CoNiB2 (space group Amm2), at 12 GPa | DFT-r2SCAN | longest distance from Co to its first shell of neighbours: 2.107 Å | change in volume: -3.675 %